Q: What does HISS give for antisite O on the N sublattice in sinoite (N₂OSi₂) (net spin 0 μB at charge -1 and 1 μB at charge -2, in a metastable form at charge -1) (remark: one charge is never the lowest (negative U))?
A: The mass-weighted displacement ΔQ between the charge states (-1/-2) is 4.87 amu^½ Å and the largest displacement of an atom between the charge states (-1/-2) is 0.47 Å.

Q: What does HISS give for a Si vacancy near the Al₂O₃/Si(001) interface (3.0 Å into the Si from interface 2, the lower (001) face of Si against Al2O3, at a site bonded to 4 Si) (remark: one site in one model; one charge is only metastable; includes a wider rearrangement of the stack; not converged with the cell's size; the same calculation in HSE06 missed its lab check)?
A: The transition level above valence band of Si (-2/-3) is 1.63 eV.

Q: What does rev-vdW-DF2 give for Ni(CO) adsorbed on Si-terminated NiSi2(111) precovered with 15.6 Ni per nm² (1.15 nm² cell) (remark: this method missed its lab check on clean surfaces)?
A: The formation energy (against Ni(s), CH4(g), H2O(g) and H2(g)) is 1.47 eV and the change in adsorption energy from the clean surface (positive if weaker) is 0.53 eV.

Q: What does rev-vdW-DF2 give for the reaction SiClCH3* → SiCH3* + Cl* on Co/Si-terminated CoSi2(110)?
A: The Si-Cl distance in the transition state (breaking bond) is 2.62 Å, the magnitude of the transition state's imaginary frequency (rigid slab) is 105 cm-1, the net Bader charge on the adsorbate in the transition state is -0.18 e and the zero-point correction to the forward barrier is -0.02 eV.

Q: What does PBE0-D3(BJ)//ωB97X-D3(BJ) give for the gas-phase dissociation InCl2(iPr-amd) → InCl(iPr-amd) + Cl (iPr-amd: N,N'-diisopropylacetamidinato) (remark: not checked against measurements)?
A: The bond dissociation energy at 0 K is 4.03 eV.

Task: estimate the HSE06-D3//r²SCAN+rVV10 result for ZnEt2 adsorbed on AlN(0001), with OH on three in four of the top Al atoms and H2O on the rest (coverage 1.00 per nm², intact) (remark: not checked against measurements; the slab has an unscreened polarization field; the surface is metastable, as it has a lower form).
Answer: adsorption energy (negative if bound) -0.79 eV

Task: estimate the HSE06 at r²SCAN's lattice result for the H–N complex (Hᵢ–N_O) in MgO (charge +1, Cs but nearly C3v symmetry, local vibrational mode: the highest of 3, mainly a stretch of N-H).
Answer: harmonic wavenumber 3325 cm-1

Q: What does r²SCAN+rVV10 give for the band of the antisymmetric Ru-N stretch of N bonded to C and three Ru (2 modes per cell) at the reacting site after the step NMe2* → NMe* + CH3* (earlier: NMe2 is adsorbed alone) on bare Ru(0001) (1.0 nm² cell) (remark: not checked against measurements; the product may have lower forms)?
A: The infrared intensity (per cell, field normal to the surface) is 0.0 km/mol.

Q: What does PBEsol ΔSCF on r²SCAN+rVV10 geometries give for an N atom (in C7H11HfN; bonded to 2 C and Hf; accepting an H bond from O) of the adsorbed product of the step O-H* + O-Hf(C5H5)(NMe2)2* → (O)2Hf(C5H5)(NMe2)* + HNMe2 (earlier: HfCp(NMe2)3 binds at O-H and loses NMe2 as HNMe2) on amorphous SiO2 with 4.1 OH per nm² (coverage 0.69 per nm²) (remark: not checked against measurements; one small patch, and a learned potential made the glass; the surface is metastable, as it has a lower form; the product may have lower forms)?
A: The core-level N 1s binding-energy shift (relative to N bonded to 2 C and Hf in gaseous HfCp(NMe2)3, a mean over 3 such atoms) is 0.96 eV.

Task: estimate the PBEsol on HSE06 geometries result for a Sc atom occupying a Zr lattice site in monoclinic O₂Zr in No. 14 (charge +1, spin 1, about C1 symmetry, nucleus: Sc with 7 O at 2.10 to 2.22 Å, part of the defect, 2.16 Å from the atom with the most spin) (remark: a lower, rearranged state exists).
Answer: net spin on the atom (in its Voronoi cell) -0.015 electrons

Task: estimate the HSE06 + transition-state theory with a kT/h prefactor result for a Si dangling bond (backed by three Si, a centre of the Pb family) near the interface of SiO₂/Si₀.₇₅Ge₀.₂₅(110) strained to Si (0.9 Å into the Si0.75Ge0.25 from interface 1, total charge 0, reaction: Si• + H2S → Si-SH + H) (remark: one path at one site in one model; the bonds that change differ from those named; the released atom ends up bonded, not free; the products have a lower arrangement; not checked against measurements).
Answer: log10 of the zero-point-corrected reverse rate per second (at 125 °C) 7.8 and log10 of the zero-point-corrected reverse rate per second (at 400 °C) 10.1

Q: What does HSE06 ΔSCF on r²SCAN+rVV10 geometries give for a surface O atom (bonded to 3 Hf, and to Ti of the adsorbate; 1.1 Å below the adsorbate-free surface's top heavy atom) beside the adsorbed product of the step Ti(OiPr)4 → Ti(OiPr)3* + OiPr* on pristine (1̄11) facet of m-HfO₂ (coverage 0.76 per nm²) (remark: its lab check passed, but had no case like this; the product may have lower forms)?
A: The core-level O 1s binding energy (from the vacuum level of the adsorbate-free surface, calibrated to one measured line) is 535.54 eV and the core-level O 1s binding-energy shift (relative to the substrate's own line) is 0.06 eV.

Q: What does transition-state theory on r²SCAN+rVV10 give for the reaction Si-O + H2S → Si-SH + H-O of one molecule with one Si-O bond in organosilicate glass (SiCOH) with one methyl group to three Si (modelled as Si30C10O55H30) (at one 1.63 Å bond picked for a low transition state, with the attacked Si bonded to 4 O, and the leaving O to 2 Si at an angle of 126° to the bond) (remark: not checked against measurements; the glass is a bond-switching model; no tunnelling or back reaction)?
A: The log10 of the prefactor in s⁻¹ (including the zero-point term, 25 °C) is 11.9, the log10 of the rate constant in s⁻¹ (once the molecule is beside the bond, 400 °C) is -1.2, the log10 of the rate per bond in s⁻¹ (in equilibrium with the gas at 1 bar, 400 °C) is -4.3, the log10 of the prefactor in s⁻¹ (including the zero-point term, 400 °C) is 11.3, the log10 of the rate constant in s⁻¹ (once the molecule is beside the bond, 900 °C) is 3.9 and the log10 of the rate per bond in s⁻¹ (in equilibrium with the gas at 1 bar, 900 °C) is -0.1.

Q: What does r2SCAN meta-GGA give for vacancy-mediated Ir diffusion in Si₂Ti in No. 70 (starting from Ir on Si's site and a vacancy of Si, whose lowest pair has Ir moved to Ti's site, axes a < b < c)?
A: The Bader charge of Ir (at the transition state) is -1.71 e, the magnetic moment of Ir (at the transition state) is 0 μB, the relaxation volume (at the transition state) is 4.2 Å³, the shortest Ir-Si distance (at the transition state) is 2.35 Å and the shortest Ir-Ti distance (at the transition state) is 2.55 Å.

Task: estimate the rev-vdW-DF2 result for N-terminated ε-TaN(101̄1) with one Ta atom 3.7 Å below the surface replaced by Zn.
Answer: height of Zn above the clean surface's top atoms -3.66 Å, displacement of Zn from the lattice site 0.06 Å, distance from Zn to the nearest N 2.18 Å, Bader charge of Zn 1.06 e and largest displacement of a host atom 0.13 Å

Task: estimate the DFT (PBEsol) result for an isolated tantalum adatom supported on monolayer hexagonal BN (remark: the same calculation in r2SCAN+rVV10 missed its lab check on metal adatoms; functionals disagree on its spin).
Answer: adsorption energy from the free atom (negative if bound) -1.122 eV

Q: What does r²SCAN+rVV10 give for a substrate-free ZrO₂ film with a thickness of 6 cation layers, cut parallel to the (100) plane of the polar Pca21 crystal (polar axis c, 1×2 cell, bare, doped with 2 Sm for Zr and 1 O vacancy per 51 Å² cell, dopants in the outermost cation layer) (remark: not checked against measurements; the doped film is only metastable)?
A: The mean change on doping in the bond vectors of cation layer 1 (counted from the face near the dopants) is 0.80 Å, the mean change on doping in the bond vectors of cation layer 2 (counted from the face near the dopants) is 0.39 Å, the mean change on doping in the bond vectors of cation layer 3 (counted from the face near the dopants) is 0.14 Å, the mean change on doping in the bond vectors of cation layer 4 (counted from the face near the dopants) is 0.04 Å, the mean change on doping in the bond vectors of cation layer 5 (counted from the face near the dopants) is 0.02 Å and the mean change on doping in the bond vectors of cation layer 6 (counted from the face near the dopants) is 0.01 Å.

Q: What does ωB97M-V/SMD//B3LYP-D4 give for the first Si-Ge hydrolysis transition state (SiGe cluster model Si(GeH₃)(OH)₂-GeH₃, aqueous) (4 further explicit waters, in pure water, associative path; at this point: Si-O forms)?
A: The Si-Ge Wiberg bond order (bond to the leaving group) is 0.84, the intrinsic atomic orbital charge on the central Si is 1.19 e, the intrinsic atomic orbital charge on the leaving Ge is 0.06 e and the Si-O Wiberg bond order (forming bond) is 0.20.

Task: estimate the optB88-vdW//rev-vdW-DF2 result for RhCl(CO)₂* dissociation into RhCl(CO)* and CO* on H-precovered Rh(211) (11.2 H/nm²) (1.07 nm² cell) (remark: the same calculation in rev-vdW-DF2 missed its lab check on clean surfaces' barriers; the barrier may be too high, as the path starts above the reactants' lowest state).
Answer: activation barrier from the adsorbed reactant 0.39 eV and energy of the transition state less that on the clean surface, both relative to the gas 0.96 eV

Q: What does harmonic transition-state theory on r²SCAN+rVV10//rev-vdW-DF2 give for CHCCCHO(ads) → CHCCCO(ads) + H(ads) on the Ir(100) surface (remark: the same calculation in rev-vdW-DF2 missed its lab check on barriers)?
A: The log10 of the forward rate constant in s⁻¹ (200 °C) is 6.8, the log10 of the forward rate constant in s⁻¹ (300 °C) is 8.1, the log10 of the forward rate constant in s⁻¹ (400 °C) is 8.9 and the log10 of the backward rate constant in s⁻¹ (300 °C, per site at unit coverages) is 5.1.

Task: estimate the transition-state theory on RPBE//r²SCAN+rVV10 result for the reaction GaCl3(g) → GaCl2* + Cl* (dissociative adsorption; GaCl2 goes to the Sb atom and Cl to the Al atom) at two bonded surface atoms (bare Al and bare Sb) on clean AlSb (110) (1.61 nm² cell) (remark: r2SCAN+rVV10 missed its lab check on barriers; the saddle may be that of another motion).
Answer: log10 of the rate constant of crossing the barrier in s⁻¹ (from the adsorbed state, 400 °C) 10.9, log10 of the rate constant of crossing the barrier in s⁻¹ (from the adsorbed state, 550 °C) 11.3 and log10 of the rate constant of crossing the barrier in s⁻¹ (from the adsorbed state, 700 °C) 11.6

Task: estimate the r²SCAN on HSE06 geometries result for the vacancy–vacancy complex (V_Y–V_O) in cubic O₃Y₂ in No. 206 (charge -2, spin 1/2, on the Y site with 6 O at a mean 2.28 Å, about C1 symmetry, nucleus: O with 4 Y at 2.23 to 2.38 Å, 2.25 Å from the atom with the most spin) (remark: in a test radical the isotropic part was over 25% off the all-electron value).
Answer: isotropic ¹⁷O hyperfine coupling a -10.2 MHz and axial ¹⁷O hyperfine coupling b (A∥ = a + 2b) -1.63 MHz

Task: estimate the HSE06 on r²SCAN geometries result for an O atom (bonded to 2 In and 1 Zn; to 3 In and 1 Zn without the defect; 2.66 Å from the defect) at interstitial H (charge -1; as a hydroxyl; nearest metals Zn at 2.6 Å, In at 2.7 Å, In at 3.0 Å, In at 3.1 Å and In at 3.1 Å) in amorphous In-Ga-Zn oxide (In:Ga:Zn = 2:1:1) (remark: such values missed their lab check; a learned potential made the glass; metals trap two of the electrons, and in HSE06 such forms are almost never as stable as charge +1; includes a lasting rearrangement of the glass).
Answer: quadrupole coupling C_Q of ¹⁷O -3.91 MHz

Task: estimate the DFT (PBEsol) result for a single Cu adatom on Ta(110) with Mg in a quarter of its top layer (remark: not checked against measurements; the added element's arrangement is assumed).
Answer: barrier for exchange with a surface atom 1.027 eV

Task: estimate the ωB97M-V//ωB97X-D3(BJ) result for the gas-phase ion-pair formation e⁻ + Ti(NCO)(NMe2)3 → Ti(NMe2)3⁺ + NCO⁻ + e⁻ (remark: not checked against measurements).
Answer: thermochemical threshold energy at 0 K 7.08 eV

Q: What does HSE06-D3(BJ)//r²SCAN+rVV10 give for the ligand transfer F* + HCOOH → HCOO* + HF, which hands HCOO to a top Al atom (originally bonded to 2 O and 2 F) on amorphous Al₂O₃ with 7.2 F/nm² (1.11 nm² cell) (remark: not checked against measurements; one patch of a glass that a learned potential made; the surface is metastable, as it has a lower form)?
A: The energy of the most strongly bound state found (relative to the separated reactants) is -1.20 eV.

Task: estimate the HSE06 on r²SCAN geometries result for As_N at the perfect basal screw dislocation in GaN in No. 186 (Burgers vector 1/3⟨11-20⟩, line along ⟨11-20⟩, core structure: shuffle set, in the middle of a six-membered ring, one defect per 12.7 Å of line) (remark: not checked against measurements).
Answer: most stable charge state (at the core, Fermi level at mid-gap) 0.00 e, most stable charge state (in the bulk, Fermi level at mid-gap) 0.00 e, transition level above the bulk valence band (+2/0, at the core) 1.26 eV and transition level above the bulk valence band (+1/0, in the bulk) 0.38 eV

Q: What does r2SCAN meta-GGA give for the F–Al complex (Fᵢ–Al_Si) in 4H-CSi (in its lowest form at each charge) (remark: the pair may not be bound; not checked against measurements)?
A: The relaxation volume (charge -2, Fermi level at the valence band top) is 12.7 Å³, the relaxation volume (charge -2, Fermi level at the conduction band bottom) is 12.0 Å³, the slope of the formation energy with tensile biaxial strain in the (001) plane (charge -2, Fermi level at the valence band top) is -249 meV/%, the slope of the formation energy with tensile strain under uniaxial stress along [100] (charge -2, Fermi level at the valence band top, minimum over orientations) is -105 meV/% and the slope of the formation energy with tensile strain under uniaxial stress along [100] (charge -2, Fermi level at the valence band top, maximum over orientations) is -97 meV/%.

Task: estimate the harmonic transition-state theory on rev-vdW-DF2 result for the reaction CN* → C* + N* on Sc/Si-terminated ScSi(010) (axes c < a < b) (remark: this method missed its lab check on barriers; a lower minimum than the products' lies just after the saddle).
Answer: log10 of the backward rate constant in s⁻¹ (300 °C, per site at unit coverages) 4.1

Q: What does PBEsol on r²SCAN geometries give for an O vacancy (4.1 Å into the monoclinic HfO2(010) from the electrode's outer plane; nearest its centre are O at 0.5 Å, Hf at 1.9 Å and Hf at 2.2 Å) in a stack of m-HfO₂(010) clad between Pt(111) electrode layers (remark: atoms' shifts narrowly missed their lab check; one small model of the interface; atoms move off their sites; the defect has rebonded away from its first site)?
A: The initial-state O 1s binding-energy shift caused by the defect (one atom 3.4 Å from the defect's centre) is 0.02 eV, the initial-state O 1s binding-energy shift caused by the defect (one atom 3.5 Å from the defect's centre) is 0.10 eV, the initial-state Hf 4f binding-energy shift caused by the defect (one atom 3.5 Å from the defect's centre) is 0.09 eV and the initial-state O 1s binding-energy shift caused by the defect (one atom 3.6 Å from the defect's centre) is 0.23 eV.

Q: What does binary-encounter-Bethe (BEB) theory on G0W0 levels//ωB97X-D3(BJ) give for gaseous MoCl2(OMe) (name: dichloro(methoxo)molybdenum) (remark: not checked against measurements)?
A: The total electron-impact ionization cross section at 70 eV is 16.9 Å², the total electron-impact ionization cross section at 100 eV is 16.4 Å², the total electron-impact ionization cross section at 200 eV is 13.0 Å², the total electron-impact ionization cross section at 500 eV is 7.64 Å² and the total electron-impact ionization cross section at 1000 eV is 4.63 Å².

Task: estimate the RPBE//rev-vdW-DF2 result for the elementary step AlHI* → AlI* + H* on the Al/Cu-terminated θ-CuAl₂(101) surface (remark: the saddle has no imaginary mode on a rigid slab).
Answer: activation barrier from the adsorbed reactant 0.24 eV